- Ta$_3$HfC$_4$ (space group Pm$\bar{3}$m), lattice parameters set to Ta$_3$TiC$_4$ values: DFT (PBEsol) nearest-neighbor distance averaged over all atoms 2.204 angstrom, avg. NN distance at the Hf site (6 neighbors) 2.204 angstrom
- rocksalt ScN: DFT (PBEsol) Hill-averaged shear modulus G$_H$ 165.5 GPa, isotropic Young's modulus in the Voigt–Reuss–Hill (VRH) scheme 394.4 GPa, single-crystal elastic constant C11 426.3 GPa, single-crystal elastic constant C12 106.3 GPa, single-crystal elastic constant C44 169.3 GPa, frequency of the highest optical mode at Γ in the computed cell 534.6 cm-1
- Al, -0.5% equibiaxial strain in (110): r2SCAN meta-GGA (remark: doubtful: the k-mesh, or the interpolation on it, may be too coarse) ρ(300 K) 2.1 micro-ohm cm; vs observed: unstrained Al (Fm-3m): resistivity = 2.655 μΩ cm (293 K, 99.96% pure)
- TiN, uniaxial [111] strain of +2.4%: GFN1-xTB (tight binding) E$_{strain}$ 4.680 meV per atom, σ (uniaxial, tension positive) 6.242 GPa